## 2H-ScCuO2 (space group P63/mmc)
r2SCAN+D3(BJ)-ATM results
static relative permittivity: 12.3

## Cs2SiAs2 (space group Ibam)
r2SCAN results
static relative permittivity: 9.5

## Na1 S5 Tl1 (space group Cm)
r2SCAN results
static relative permittivity: 10.8

## rhombohedral LaAlO3 (space group R-3c), +2.25% shear strain between [1-100] and [11-20]
PBEsol results
static relative permittivity: 26.3
measured: unstrained LaAlO3 (rhombohedral perovskite, R-3c): static permittivity 24 (approximate value)

## Ag1 K1 O2 (space group C2/c)
PBEsol results
static relative permittivity: 6.4

## Al1 O4 V1 (space group Cmcm)
PBEsol results
static relative permittivity: 9.5

## LaSc5O9 (space group Cm), -0.8% uniaxial strain along [010]
PBEsol results
static relative permittivity: 23.7

## Fr1 Sc1 Te2 (space group P63/mmc)
r2SCAN+D3(BJ) results
static relative permittivity: 14.0

## Ga1 In1 N6 Sc4 (space group Cm)
r2SCAN results
static relative permittivity: 22.7

## As1 B2 Cs6 P3 (space group P1)
r2SCAN results
static relative permittivity: 9.1

## Ge1 Hf1 O8 Sn2 (space group P2/m)
PBEsol results
static relative permittivity: 15.4

## Cl6 Na3 Sc1 (space group R-3)
r2SCAN+D3(BJ)-ATM results
static relative permittivity: 6.4

## Br2 Cs1 K1 (space group Fm-3m), lattice parameters set to RbKBr2 values
PBEsol results
static relative permittivity: 7.7

## Ba3 O7 Ti2 (space group Fmm2), -2.25% strain along [010], no Poisson relaxation
r2SCAN results
static relative permittivity: 35.1

## C1 Ga2 S1 (space group I-42d), -3.6% biaxial strain parallel to (100), zero out-of-plane strain
PBEsol results
static relative permittivity: 12.0

## Ba3 O4 Sr1 (space group Cmmm)
r2SCAN results
static relative permittivity: 54.2

## Mg5SSe4 (space group R3m)
r2SCAN results
static relative permittivity: 6.6

## Ba1 O8 Pd1 V2 (space group P-3), +2% biaxial strain parallel to (11-20), zero out-of-plane strain
r2SCAN results
static relative permittivity: 12.8

## SrCaBi2O6 (space group R3)
PBEsol results
static relative permittivity: 20.2

## Be1 Mg1 Se2 Te4 Zn4 (space group Cm)
r2SCAN results
static relative permittivity: 9.6

## Ca1 Mg1 O2 (space group Pmmn), biaxial ε_∥ = +0.8%, (001) plane
PBEsol results
static relative permittivity: 33.3

## Bi2 Ca1 O6 Zr1 (space group R3)
r2SCAN+D3(BJ) results
static relative permittivity: 35.9

## Zn2SiO4-II, at 9 GPa
PBEsol results
static relative permittivity: 11.2
measured: Zn2SiO4 (willemite, R-3) at ambient pressure: static permittivity 6.5 (ceramic, at microwave frequency)

## Mg2ScTaO6 (space group R3), +0.75% biaxial strain in the (0001) plane
r2SCAN results
static relative permittivity: 18.5

## Li3 S4 Sb1 (space group P-43m)
PBEsol results
remark: doubtful
static relative permittivity: 7.1

## Bi1 F3 (space group Cmcm)
r2SCAN results
static relative permittivity: 105.3

## AlGa2P2Sb (space group Cm), -1% biaxial strain in the (100) plane
PBEsol results
remark: doubtful
static relative permittivity: 13.6

## Lu1 Na1 O2 (space group P63/mmc)
N12 results
static relative permittivity: 14.3

## Cd1 Mg2 O8 Pt2 Zn1 (space group Imm2), ε_[010] = +0.5%, uniaxial
r2SCAN results
static relative permittivity: 9.8

## K2NaNbO4 (space group I-4)
PBEsol results
static relative permittivity: 6.4

## Al2Se5 (space group I4/m), -0.5% biaxial strain in the (001) plane
r2SCAN+D3(BJ)-ATM results
static relative permittivity: 21.2

## Au2 Cs4 P1 Sb1 (space group Amm2)
r2SCAN results
static relative permittivity: 12.9